Q: What does Boltzmann equation in r²SCAN, with Ca's mass set to 137.3 give for CaLu2O4 (Pnma) (temperature: 300, mass of: Ca, mass: 137.3)?
A: The κl,avg (300 K, BTE, r2SCAN, mass of one element modified) is 2.73 W/m-K, the maximum directional κL at 300 K from the r2SCAN phonon Boltzmann transport equation with one element's mass modified is 4.37 W/m-K, the lowest directional κL at 300 K (r2SCAN, phonon BTE, mass of one element altered) is 1.91 W/m-K, the ratio of κph along the most conductive direction to that along the least conductive at 300 K with one element assigned a different mass (Boltzmann transport, r²SCAN meta-GGA) is 2.29, the orientationally averaged lattice thermal conductivity κl at 300 K with monoisotopic elements and mass substitution on one species (Peierls–Boltzmann equation, r2SCAN) is 2.74 W/m-K and the average phonon linewidth-to-frequency ratio at 300 K from the r2SCAN Boltzmann transport equation with the mass of one element modified is 3.75 %.

Q: What does DFT-r2SCAN give for Ba4Tm6O13 (Iba2)?
A: The average volume per atom is 17 Å3/atom.

Q: What does DFT-r2SCAN give for Sr2AgCoN2 (Pmmm)?
A: The density ρ is 5.60 g/cm^3, the ΔE vs. competing phases is 102 meV/atom and the cohesive energy is 3.93 eV per atom.

Q: What does DFT-r2SCAN give for a (010)-oriented surface of Sc2BiTe (Pbcm)?
A: The WF is 4.1 eV.

Task: estimate the r²SCAN+rVV10 result for a (100)-oriented surface of In4S (I4/m).
Answer: surface formation energy 0.4 J/m^2

Q: What does DFT-r2SCAN give for a (001)-oriented surface of La4Ge2Bi (I-42d)?
A: The surface formation energy is 0.9 J/m^2.

Q: What does Boltzmann equation in r²SCAN give for MgGeTeO6 (P-31c)?
A: The r2SCAN BTE coherent share of κ_lat at 300 K is 3.23 %, the ratio of maximum to minimum directional lattice thermal conductivity at 300 K from the Boltzmann transport equation with the r2SCAN functional is 2.32, the minimum principal component of κph(300 K) from the BTE at the r²SCAN level is 6.35 W/m-K, the ⟨Γ/ω⟩ (phonon BTE, r2SCAN, 300 K) is 1.18 % and the isotropic average of the lattice thermal conductivity at 300 K at the r2SCAN level is 11.9 W/m-K.

Task: estimate the r²SCANh result for Ga2Ti2O7 (P21/c).
Answer: E_form -2.7 eV per atom

Task: estimate the DFT-r2SCAN result for a (40-1)-oriented surface of VB3 (C2/m).
Answer: surface formation energy 3.1 J/m^2

Task: estimate the DFT-r2SCAN result for a (010)-oriented surface of CrB-type LaGa.
Answer: WF 2.5 eV

Q: What does DFT-r2SCAN give for Zn3In2Te6 (R3)?
A: The calculated Eg is 1.2 eV.

Q: What does r²SCANh give for GaMoO4 (I41md)?
A: The calculated minimum direct energy gap is 2.20 eV, the calculated band-gap energy (incl. SOC) is 2.01 eV, the density ρ is 6.05 g/cm^3 and the ΔE vs. competing phases is 39 meV/atom.

Task: estimate the HSEsol result for Rb2Sb4S7 (P21/c).
Answer: calculated minimum direct energy gap 1.86 eV, calculated band-gap energy (incl. SOC) 1.77 eV, density ρ 4.03 g/cm^3 and ΔE vs. competing phases 1 meV/atom

Task: estimate the r²SCAN+U result for Na2CoGeO4 (Pmn21).
Answer: magnetization M 0.0 Bohr magnetons per atom

Task: estimate the DFT-r2SCAN result for Zr3Mn4Ge4 (Immm).
Answer: average volume per atom 17 Å3/atom

Q: What does DFT-HSE06 give for ordered In0.5Al0.5O (Pna21)?
A: The calculated minimum direct energy gap is 2.60 eV.

Task: estimate the r²SCAN, from the Fermi surface result for ZrIrGe (Pnma).
Answer: direction-averaged plasma frequency 2.94 eV

Task: estimate the derived from AMSET without the carriers' screening of phonons (r²SCAN's bands fitted to HSE06's, with spin-orbit coupling), and from the phonons' Boltzmann equation (r²SCAN+rVV10) result for CaI2 (calcium iodide) (P-3m1).
Answer: ZT_max (p-type, T = 600 K, κph scaled from 300 K) 0.13

Q: What does DFT-HSE06 give for SrLaTa2O3N3 (P1)?
A: The calculated minimum direct energy gap is 2.10 eV, the calculated band-gap energy (incl. SOC) is 2.07 eV, the density ρ is 8.56 g/cm^3 and the ΔE vs. competing phases is 46 meV/atom.

Task: estimate the r²SCAN+rVV10 result for ZnAlAsS (R3m).
Answer: density ρ 3.93 g/cm^3, ΔE vs. competing phases 4 meV/atom and cohesive energy 3.68 eV per atom

Q: What does r²SCAN, of the electrons alone, at long wavelengths give for β-La2WO6 (P212121)?
A: The optical birefringence is 0.009 and the RI is 2.171.

Task: estimate the r²SCAN+rVV10 result for the (001) surface of SrSn3Se4 (Pm) (remark: may be polar).
Answer: surface formation energy 0.4 J/m^2

Task: estimate the anisotropic Eliashberg theory in r²SCAN result for Sc6Ni2N (P21/c).
Answer: Tc within anisotropic Migdal-Eliashberg theory at the r2SCAN level 8.1 K

Task: estimate the Meep, on r²SCAN with the gap of HSE06 result for Ca3IrO6 (R-3).
Answer: WGP ER (λ = 248 nm) 0.4 dB and TM transmittance of the wire-grid polarizer at 248 nm 95 %

Q: What does ensemble Monte Carlo (on r²SCAN's valleys corrected by HSE06, with an input set by hand) give for delafossite silver gallium oxide (R-3m) (bands: hse06, direction: fastest, kelvin: 300, field: 300, length: 50, mass: 0.29) (remark: with an input chosen by hand)?
A: The electron drift velocity at 300 kV/cm is 2.18 10⁷ cm/s, the average energy per electron in an electric field of 300 kV/cm is 0.683 eV, the mean electron velocity over the first 50 nm of travel (E = 300 kV/cm) is 2.25 10⁷ cm/s and the electron drift mobility in the field direction from Monte Carlo simulation is 300 cm2/V·s.

Q: What does DFT-r2SCAN give for Ti2V2C3 (C2/m)?
A: The E_form is -0.8 eV per atom.

Task: estimate the DD-r²SCANH with spin-orbit coupling result for monazite-type bismuth arsenate.
Answer: calculated Eg 5.1 eV

Q: What does DFT-r2SCAN give for BaZn2Sn2 (P4/nmm)?
A: The magnetization M is 0.0 Bohr magnetons per atom.

Task: estimate the phonons at Γ and the response to a field (r²SCAN+rVV10) result for Sr4BiAsO (I4mm).
Answer: ε_static as supplied to AMSET 18.6 and effective PO phonon energy ħω_PO 23 meV

Q: What does HSE06+D3 give for Ag2CdSiSeS3 (Pmn21)?
A: The calculated minimum direct energy gap is 1.99 eV, the density ρ is 4.99 g/cm^3 and the ΔE vs. competing phases is 17 meV/atom.

Task: estimate the DFT-r2SCAN result for NaBa2LaTi4O12 (I4/mmm).
Answer: E_form -3.3 eV per atom

Task: estimate the DFT-r2SCAN result for a (100)-oriented surface of NaAg3HfTe4 (P-43m).
Answer: ionization energy 4.4 eV